crystal  symmetry  system  method  result
La3AuIn3Ge2  P-62m, No. 189  -  r2SCAN meta-GGA  interband ε2 (0.5 eV) 67; interband ε2 (0.75 eV) 39; interband ε2 (1 eV) 30; interband ε2 (1.25 eV) 33; interband ε2 (1.5 eV) 33; interband ε2 (2 eV) 23
YTi4Co5  P4/mmm  -  r2SCAN meta-GGA  magnetic moment 0.41 μB/atom
TiNb3  P4/mmm, No. 123  -  r2SCAN meta-GGA  interband ε2 (3 eV) 18; interband ε2 (5 eV) 15
MgNi6Sb  Pmm2  121Sb Mössbauer spectrum  r2SCAN meta-GGA  isomer shift against InSb (Sb) 3.64 mm/s; quadrupole coupling (Sb) 0.98 mm/s; field gradient Vzz (Sb) -2.23 ×10²¹ V/m²; field gradient's asymmetry (Sb) 0.94
La4RhSi3  Pmm2  -  r2SCAN meta-GGA  volume 25.5 Å³/atom
MoPt2Ge3  Pmc21  -  r2SCAN meta-GGA  absorption of a small sphere in water (400 to 700 nm) 9.1 μm²/μm³; absorption of a small sphere in water (700 to 1350 nm) 3.6 μm²/μm³
Rb3Mg2SnF9  P-3m1, No. 164  -  r2SCAN with spin–orbit coupling  valence spin splitting 0.00 meV; valence spin splitting coefficient α 0.00 eV Å; conduction spin splitting 0.00 meV; conduction spin splitting coefficient α 0.00 eV Å
Cs3K2AgBi2  R-3m, No. 166  -  r2SCAN+rVV10  electron mass (in the ab plane) 0.20 m_e; electron mass (along c) 0.15 m_e
Y8P3NSe4  R-3m  -  r2SCAN meta-GGA  electrons per atom (filled shells, Y 4d) 1.9; band centre from the Fermi level (filled shells, Y 4d) -3.42 eV; electrons per atom (filled shells, P 3p) 3.9; band centre from the Fermi level (filled shells, P 3p) -3.41 eV; electrons per atom (filled shells, N 2p) 4.2; band centre from the Fermi level (filled shells, N 2p) -3.63 eV
Rb3AlAs2  Ibam  -  r2SCAN+rVV10  formation energy -0.64 eV/atom
CaBiF5  P2_1/c, No. 14  -  r2SCAN meta-GGA  mean Bader charge (Ca) 1.71 e; mean Bader charge (Bi) 2.25 e; mean Bader charge (F) -0.79 e
Rb2NiAs2  Cmcm  -  r2SCAN+rVV10  distance to the next valence band 0.52 eV